1. wurtzite GaN (P63mc), Ca on Ga's site next to Sn on Ga's site, charge +1, spin 1/2, about C1 symmetry, nucleus: N with 4 Ga at 1.92 to 1.96 Å, 2.87 Å from the atom with the most spin: DD-PBE0 on HSE06 geometries isotropic hyperfine parameter A_iso of ¹⁴N 3.40 MHz, axial part b of the ¹⁴N hyperfine interaction (A∥ = a_iso + 2b) 3.70 MHz, ¹⁴N nuclear quadrupole coupling constant 0.27 MHz, net unpaired spin inside the atomic Voronoi polyhedron 0.066 electrons
2. HfO2/SiO2 on strained Si0.75Ge0.25(001) with the in-plane lattice constant of Si, Si atom (bonded to 2 O at 1.61 to 1.89 Å, 1 S at 2.06 Å and 1 Si at 2.35 Å; bonded to the added S; at the Si0.75Ge0.25/SiO2 interface at the channel's upper face) at a Si dangling bond (backed by one Ge, one O and one Si) with added S (charge +1; at the Si0.75Ge0.25/SiO2 interface at the channel's upper face) in a stack: PBEsol ΔSCF on HSE06 geometries (remark: atoms' shifts narrowly missed their lab check; one small model of the interface; the alloy is an ordered stand-in; the defect has rebonded away from its first site; the frozen core made Si's shifts 12% too large in test molecules) Si 2p core-level shift (CLS) referenced to the same atom in the defect-free cell 1.55 eV, contribution of initial-state effects to the silicon 2p XPS shift compared with the same atom without the defect 1.72 eV, final-state contribution to the Si 2p core-level shift relative to the same atom without the defect -0.17 eV
3. Rh(EtCp)(CO)2 adsorbed on Rh(111) precovered with 7.6 O per nm², 1.57 nm² cell: r2SCAN+rVV10//rev-vdW-DF2 (remark: the same calculation in rev-vdW-DF2 missed its lab check on clean surfaces; the layer rearranges into a higher form than its reference, and a lower one may exist; it may split as it lands; the layer has a lower arrangement that the search missed; the search may have missed a lower arrangement of the layer; the slab's lower magnetic state isn't used) adsorption energy difference from the bare surface (positive if weaker) 0.87 eV
4. α-aluminum oxide, C_Al center, net spin 1 μB at charge -2 and 2 μB at charge -3: HISS (remark: one charge is never the lowest (negative U); the spin is unsure; such values missed their lab check) Franck–Condon relaxation energy in charge state -2 after a vertical transition from charge state -3 1.66 eV, mean number of phonons emitted (Huang–Rhys factor) on relaxing in charge state -2 from the charge -3 geometry 28, effective phonon frequency ħΩ for charge state -2 in the -2/-3 configuration coordinate diagram 53 meV, Franck–Condon relaxation energy in charge state -3 after a vertical transition from charge state -2 2.05 eV, mean number of phonons emitted (Huang–Rhys factor) on relaxing in charge state -3 from the charge -2 geometry 26, effective phonon frequency ħΩ for charge state -3 in the -2/-3 configuration coordinate diagram 75 meV
5. amorphous SiO2 with 4.1 F/nm², etch step (*O)2SiF2 + F(g) → (*O)SiF3 + *O• (F• breaking the Si-O back bond, from the Si side), at a site where one Si atom starts bonded to F at 1.56, F at 1.58, O at 1.60, O at 1.61 Å, 1.45 nm² cell: RPBE//r2SCAN+rVV10 (remark: not checked against measurements; one patch of a glass that a learned potential made; one site of one small amorphous model; the surface is metastable, as it has a lower form) pre-reaction adsorption energy, negative for a bound state -0.18 eV, energy of the product relative to the separated reactants -0.48 eV, reaction energy from the separated reactants to the product, at the best site found -1.18 eV
6. carbon (Fd-3m), Os_C center, charge +1, spin 1/2, about D2d symmetry, nucleus: C with 4 C at 1.52 to 1.56 Å, 2.58 Å from the atom with the most spin, mean of 4 alike: DD-PBE0 on HSE06 geometries ¹³C Fermi contact term a 36.7 MHz, anisotropic ¹³C HFC A_aniso (A∥ = A_iso + 2A_aniso) 4.24 MHz, net unpaired spin inside the atomic Voronoi polyhedron 0.032 electrons
7. bromine-passivated Si(100)-2×1 surface with one bromine atom on each dimer atom, etch step (*Si)2SiBr2 + HCl(g) → (*Si)SiBr2Cl + *SiH (HCl breaking the Si-Si back bond; once the site has reacted with 1 Br2), 1.18 nm² cell: transition-state theory on RPBE//r2SCAN+rVV10 (remark: r2SCAN+rVV10 missed its lab check on barriers; a barrierless path may exist; a lower path may exist; includes the strain of a crowded layer; one ligand starts as a bridge to another atom) common logarithm of the rate in s⁻¹ per empty site for crossing the barrier from the gas at 1 Torr and 25 °C -41.9, common logarithm of the rate in s⁻¹ per empty site for crossing the barrier from the gas at 1 Torr and 250 °C -22.9, common logarithm of the rate in s⁻¹ per empty site for crossing the barrier from the gas at 1 Torr and 600 °C -12.7
8. C_O near the a-SiO2/a-InGaZnO4 interface, 1.7 Å into the amorphous InGaZnO4 from interface 1: HSE06 hybrid DFT (remark: one site in one model; one charge is only metastable; the glass itself may hold the carrier; includes a wider rearrangement of the stack; this method missed its lab check) (+2/+1) charge transition level above the a-InGaZnO4 VBM 3.18 eV, (+2/-1) charge transition level above the a-InGaZnO4 VBM 3.06 eV, (+1/0) charge transition level above the a-InGaZnO4 VBM 3.22 eV